First-principles data

Formula, Space group, Case, Theory, Remark, Result
calcium zinc oxide CaZnO2, Pmmn, +2.4% biaxial strain in the (001) plane, mBJ, doubtful, mh* (harmonic average over directions) 1.032 m₀
Ge2H4O2SSe, Pc, at 2 GPa, r2SCAN+D3(BJ)-ATM, -, mh* (harmonic average over directions) 1.022 m₀
AgCNS, C2/c, -1% biaxial strain in the (100) plane, r²SCAN, -, mh* (harmonic average over directions) 1.268 m₀; strain energy per atom 0.260 meV/atom; ⟨σ∥⟩ (tension positive) -0.168 GPa
MgZn3SSe3, P3m1, -, GGA-PBEsol, -, mh* (harmonic average over directions) 0.345 m₀; polycrystalline shear modulus in the Voigt-Reuss-Hill approximation 23.36 GPa; isotropic Young's modulus in the Voigt–Reuss–Hill (VRH) scheme 62.29 GPa; elastic modulus C11 96.24 GPa; elastic modulus C12 47.51 GPa
tetrachlorosilane, I-43m, -, MN15-L, -, mh* (harmonic average over directions) 2.743 m₀
scheelite-type barium tungstate, -, +6.75% shear strain between [001] and [110], r²SCAN, doubtful, mh* (harmonic average over directions) 3.080 m₀
C10H14N4NiO10, P-1, at 6 GPa, rVV10, doubtful, mh* (harmonic average over directions) 8.203 m₀
C4H6N6O3, C2/c, -2.4% biaxial strain in the (001) plane, rVV10, -, mh* (harmonic average over directions) 3.208 m₀; strain energy per atom 1.733 meV/atom; ⟨σ∥⟩ (tension positive) -1.232 GPa